crystal & system & theory & remark & electron affinity [eV] \\
\hline
Sn$_{2}$Ge$_{3}$S$_{7}$Se$_{3}$ & free-standing 2D crystal & PBE & doubtful & 5.52 \\